DFT results

Within DFT (PBEsol), Y3Sc3AuSi2 [P-62m, #189] is found to have a bulk modulus of 80 GPa.
Within r²SCAN+rVV10, ZnIn4As4S [R3m] (remark: doubtful: the gap is so narrow that the bands may be inverted) is found to have a mean electron mass of 0.03 m_e.